We ran DFT-LDA on In$_2$Ga$_4$P$_2$SbAs$_3$ (space group No. 1) and found that its heat of formation is -0.27 eV atom⁻¹.